Simulation summary

Compound; Space group; Case; Theory; Workfunction [eV]
SrAu3; R-3m; (10-10) face, film 12.1 angstroms in thickness; hybrid DFT (HSE06); 3.66
ScNbGe; P4/nmm; (001) face, film 7.4 angstroms in thickness; DFT-LDA; 2.88
LaRh2P2; P4/nmm; (100) face, film 10.4 angstroms in thickness; DFT (PBEsol); 3.98
Ag3Cu; P4/mmm; (110) face, film 8.0 angstroms in thickness; optB86b-vdW; 4.44
NbPt3; -; slab cut parallel to the (100) plane, approx. thickness 9 Å, Pd instead of the outermost Pt; DFT (r2SCAN); 4.74
LaIr4B4; P42/n; (001) face, film 4.0 angstroms in thickness; DFT (PBEsol); 4.73
MgZr2Au3; -; slab cut parallel to the (101) plane, ~12 Å thick ({301} of the parent tetragonal lattice); vdW-DF-C09; 3.74
La2AsTe; P4/mmm; (110) face, film 12.5 angstroms in thickness; DFT (r2SCAN); 2.81
Mo2Pd3; I4/mmm; (101) surface, 8.1 Å film; DFT-LDA; 4.64
LaBi3; I4/mmm; (100) face, film 4.7 angstroms in thickness; DFT-LDA; 3.98
VRh3; P63/mmc; (0001) face, film 10.7 angstroms in thickness; DFT (r2SCAN); 5.01
HfPd2Ag; P4/mmm; (110) surface, 12.0 Å film; DFT (r2SCAN); 4.43
SrCaAu2Zn2; P-3m1; (11-20) face, film 9.0 angstroms in thickness; HSE12s; 3.15
Mn2Co3Al; Cmmm; (010) face, film 11.9 angstroms in thickness; optB88-vdW; 4.71
BaNi2Si; -; (100) film, about 10 Å thick, with Sr for the outermost Ba; optPBE-vdW; 3.44
Y6P5As; C2/m; (010) face, film 17.9 angstroms in thickness; HSEsol; 3.94
MgAuIn; F-43m; (110) face, film 6.8 angstroms in thickness; r2SCAN+SOC; 4.11
FeCo4Ni2; R3m; (11-20) surface, 6.1 Å film; DFT (r2SCAN); 4.28
La3Al4Ge2; C2/m; (010) face, film 6.5 angstroms in thickness; DFT (r2SCAN); 3.92
Ni3Au2CuSn6; P-3m1; (10-10) face, film 3.5 angstroms in thickness; DFT-LDA; 4.48
BaAu2AgGa; I-4m2; (100) face, film 8.9 angstroms in thickness; DFT (r2SCAN); 3.43
FePt2Ni8; -; slab cut parallel to the (100) plane, ≈12-Å-thick layer with the outermost Pt substituted by Mn, indices in the ordered crystal's lattice basis; DFT (PBEsol); 4.10
TaTe5; Cmcm; nanosheet, 1 layer thick; HSE06+D3(BJ); 4.08
Ta2NbP; -; (010) film, about 14 Å thick (on the ordered crystal's own axes), with V for the outermost Nb; DFT (PBEsol); 4.61
Ru2NiCu; P4/mmm; (110) surface, 5.4 Å film; DFT (PBEsol); 4.96
Sc3P; Pnma; (010) face, film 8.3 angstroms in thickness; DFT-LDA; 3.23
VB3; C2/m; (001) face, film 11.0 angstroms in thickness; mBEEF; 4.42
MgTi2Ir2; P4/mbm; (100) face, film 11.1 angstroms in thickness; DFT (r2SCAN); 3.95
RuAl2; I4/mmm; (001) face, film 16.8 angstroms in thickness; AM05; 2.78
MgPd5Al4; P4/mmm; (110) surface, 8.6 Å film; DFT (PBEsol); 4.63
Pd5Ag4Zn; P4/mmm; (110) face, film 6.0 angstroms in thickness; DFT (PBEsol); 4.95
Ti2Zn5Si; Pbam; (100) face, film 5.5 angstroms in thickness; DFT (PBEsol); 3.77